Simulation summary

TM run on Cr4AgHgSe8 [F-43m], spins parallel finished: largest spin moment on one atom = 2.953 μB